rev-vdW-DF2 gives atomic Br adsorbed on Mo(110) precovered with 5.3 Br per nm² (1.12 nm² cell) (remark: the layer rearranges into a higher form than its reference, and a lower one may exist) a net Bader charge on the adsorbate of -0.48 e, a work function change on adsorption of -0.05 eV and a highest harmonic wavenumber of the adsorbate of 160 cm-1.